DFT results

crystal & symmetry & system & functional & remark & result \\
\hline
ZB gallium arsenide & - & As–H complex ($\mathrm{As_{Ga}}$–$\mathrm{H_{i}}$), charge -1, C3v symmetry, local vibrational mode: the highest of 2, mainly a stretch of As-H & r2SCAN meta-GGA & - & fraction of the mode's kinetic energy localized on the defect's H atom 0.99; tilt of the defect H atom's oscillation direction away from ⟨111⟩ 0 ° \\
4H-SiC & P63mc & Sc on Si's site next to Si on C's site, 4H polytype, charge +3, Cs symmetry, local vibrational mode: the 2nd highest of 3, mostly of atoms other than the defect's Si, in a phonon gap & r2SCAN meta-GGA & - & fraction of the mode's kinetic energy on a C atom 1.88 Å from the defect's Si atom 0.33; mode kinetic energy fraction on the larger contributor of 2 nearby C atoms 0.21; fraction of the mode's kinetic energy on a C atom 1.89 Å from the defect's Si atom 0.10; squared amplitude of the mode's normalized mass-weighted eigenvector on one Si atom 2.44 Å from the defect's Si 0.05; squared amplitude of the normalized mass-weighted eigenvector on a nearby C atom (smaller value of 2 such atoms) 0.03 \\
polar orthorhombic hafnium oxide & Pca2$_{1}$ & C–C complex ($\mathrm{C_{O}}$–$\mathrm{C_{O}}$), charge -1, at a 4-fold site of O, C1 symmetry, local vibrational mode: the 2nd highest of 2, an asymmetric Hf-C-Hf stretch & r2SCAN meta-GGA & may lie within the host's longitudinal optical band & fraction of the mode's kinetic energy on one of the two C atoms of the defect 0.73; fraction of the mode's kinetic energy on a nearby O atom 0.08; mode kinetic energy fraction on the second of the defect's two C atoms 0.03 \\
wurtzite beryllium oxide & - & H–H complex ($\mathrm{H_{i}}$–$\mathrm{H_{i}}$), charge 0, C3v symmetry, local vibrational mode: the 3rd highest of 3, mainly a rattling of the whole H2 molecule & r2SCAN meta-GGA & - & fraction of the mode's kinetic energy on one of the two H atoms of the defect 0.43; mode kinetic energy fraction on the second of the defect's two H atoms 0.41; angle between the c axis and the displacement of one of the two H atoms in the defect 0 ° \\
bixbyite yttrium oxide & - & N–Si complex ($\mathrm{N_{O}}$–$\mathrm{Si_{Y}}$), charge +2, C1 symmetry, local vibrational mode: the 3rd highest of 5, mainly a stretch of O-Si & r2SCAN meta-GGA & - & mode kinetic energy fraction on O at 1.68 Å from the defect Si atom (higher value of 2 such neighbors) 0.60; fraction of the mode's kinetic energy localized on the defect's Si atom 0.32; fractional contribution to the mode's kinetic energy from the smaller contributor of 2 oxygen atoms 1.68 Å from the defect's silicon 0.02; tilt of the defect Si atom's oscillation direction away from ⟨111⟩ 15 ° \\
2H-tungsten disulfide & - & C–vacancy complex ($\mathrm{C_{S}}$–$\mathrm{V_{W}}$), 2H polytype, at the measured lattice, charge 0, C1 symmetry, local vibrational mode: the 3rd highest of 6 & r2SCAN meta-GGA & - & fraction of the mode's kinetic energy localized on the defect's C atom 0.80; squared amplitude of the normalised mass-weighted eigenvector on one S atom at a distance of 1.79 Å from the defect C 0.09; fraction of the mode's kinetic energy on a nearby S atom 0.05; vibration angle of the defect's C atom with respect to the c-axis 77 ° \\
diamond (carbon) & - & Ge–C complex ($\mathrm{Ge_{C}}$–$\mathrm{C_{i}}$), charge -2, Cs symmetry, local vibrational mode: the 4th highest of 5 found about its light atoms, mostly of atoms other than the defect's C & r2SCAN meta-GGA & the defect has a further local mode, which wasn't calculated & squared amplitude of the mode's normalized mass-weighted eigenvector on one C atom 1.38 Å from the defect's C 0.38; mode kinetic energy fraction on the larger contributor of 2 nearby C atoms 0.23; squared amplitude of the normalized mass-weighted eigenvector on a nearby C atom (smaller value of 2 such atoms) 0.10 \\
hexagonal lanthanum oxide & P$\bar{3}$m1 & Al–vacancy complex ($\mathrm{Al_{La}}$–$\mathrm{V_{La}}$), charge -3, C1 but nearly Cs symmetry, local vibrational mode: the 3rd highest of 4 & r2SCAN meta-GGA & - & fraction of the mode's kinetic energy localized on the defect's Al atom 0.41; squared amplitude of the normalised mass-weighted eigenvector on one O atom at a distance of 1.81 Å from the defect Al 0.38; squared amplitude of the normalised mass-weighted eigenvector on one O atom at a distance of 1.82 Å from the defect Al 0.11; vibration angle of the defect's Al atom with respect to the c-axis 78 ° \\
α-Al2O3 & R-3c & C on Al's site next to Si on Al's site, charge -1, C1 symmetry, local vibrational mode: the 2nd highest of 5 & r2SCAN meta-GGA & - & fraction of the mode's kinetic energy localized on the defect's Si atom 0.39; squared amplitude of the normalised mass-weighted eigenvector on one O atom at a distance of 1.60 Å from the defect Si 0.33; squared amplitude of the normalised mass-weighted eigenvector on one O atom at a distance of 1.61 Å from the defect Si 0.18; fraction of the mode's kinetic energy localized on the defect's C atom 0.03; vibration angle of the defect's Si atom with respect to the c-axis 87 ° \\
diamond-cubic Ge & Fd-3m & As on Ge's site next to N on Ge's site, at the measured lattice, charge 0, C3v symmetry, local vibrational mode: the only one, 2-fold degenerate & r2SCAN meta-GGA & - & fraction of the mode's kinetic energy localized on the defect's N atom 0.92; fraction of the mode's kinetic energy on a Ge atom 1.94 Å from the defect's N atom (largest fraction among 3 such atoms) 0.03; fraction of the mode's kinetic energy on a Ge atom 1.94 Å from the defect's N atom (2nd largest fraction among 3 such atoms) 0.03; kinetic energy fraction of the mode localised on the 3rd largest contributor of the 3 Ge neighbours at 1.94 Å from the defect N 0.03 \\
alpha-gallium nitride & - & B–Fe complex ($\mathrm{B_{Ga}}$–$\mathrm{Fe_{Ga}}$), charge 0, C1 symmetry, local vibrational mode: the 6th highest of 7, in a phonon gap & r2SCAN meta-GGA & - & fraction of the mode's kinetic energy localized on the defect's B atom 0.23; squared amplitude of the normalised mass-weighted eigenvector on one N atom at a distance of 1.67 Å from the defect B 0.17; squared amplitude of the normalised mass-weighted eigenvector on one N atom at a distance of 1.65 Å from the defect B 0.16; squared amplitude of the normalised mass-weighted eigenvector on one N atom at a distance of 1.66 Å from the defect B 0.12; squared amplitude of the normalised mass-weighted eigenvector on one N atom at a distance of 1.68 Å from the defect B 0.12; vibration angle of the defect's B atom with respect to the c-axis 56 ° \\
wurtzite AlN & P63mc & O on N's site next to Si on Al's site, charge 0, Cs symmetry, local vibrational mode: the highest of 2, mostly of atoms other than the defect's O and Si, in a phonon gap & r2SCAN meta-GGA & - & squared amplitude of the normalised mass-weighted eigenvector on one N atom at a distance of 1.86 Å from the defect Si 0.32; squared amplitude of the normalised mass-weighted eigenvector on one N atom at a distance of 1.87 Å from the defect Si 0.26; fraction of the mode's kinetic energy localized on the defect's Si atom 0.09 \\
bixbyite indium oxide & Ia$\bar{3}$ & C–F complex ($\mathrm{C_{O}}$–$\mathrm{F_{O}}$), charge -1, C1 symmetry, local vibrational mode: the 3rd highest of 3, in a phonon gap & r2SCAN meta-GGA & - & fraction of the mode's kinetic energy localized on the defect's F atom 0.50; mode kinetic energy fraction on the larger contributor of 2 nearby O atoms 0.12; squared amplitude of the normalised mass-weighted eigenvector on one In atom at a distance of 2.20 Å from the defect F 0.04; squared amplitude of the normalised mass-weighted eigenvector on one O atom at a distance of 2.62 Å from the defect F 0.03; squared amplitude of the normalized mass-weighted eigenvector on a nearby O atom (smaller value of 2 such atoms) 0.03; squared amplitude of the normalised mass-weighted eigenvector on one In atom at a distance of 2.22 Å from the defect F 0.02 \\
alpha-SnO & P4/nmm & F on O's site next to interstitial H, charge 0, C2 but nearly C2v symmetry, local vibrational mode: the 3rd highest of 3 & r2SCAN meta-GGA & - & fraction of the mode's kinetic energy localized on the defect's H atom 0.92; vibration angle of the defect's H atom with respect to the c-axis 89 ° \\
zinc-blende InP & F-43m & O on P's site next to interstitial H, charge +2, Cs symmetry, local vibrational mode: the highest of 5, mainly a stretch of O-H & r2SCAN meta-GGA & the structure may be metastable in r2SCAN & fraction of the mode's kinetic energy localized on the defect's H atom 0.94; fraction of the mode's kinetic energy localized on the defect's O atom 0.06; tilt of the defect H atom's oscillation direction away from ⟨110⟩ 13 ° \\
2H-tungsten diselenide & - & Nb–P complex ($\mathrm{Nb_{W}}$–$\mathrm{P_{Se}}$), 2H polytype, at the measured lattice, charge 0, Cs symmetry, local vibrational mode: the 2nd highest of 3 & r2SCAN meta-GGA & - & fraction of the mode's kinetic energy localized on the defect's P atom 0.79; fraction of the mode's kinetic energy on a Nb atom 2.42 Å from the defect's P atom 0.10; fraction of the mode's kinetic energy on a W atom 2.37 Å from the defect's P atom 0.08; vibration angle of the defect's P atom with respect to the c-axis 43 ° \\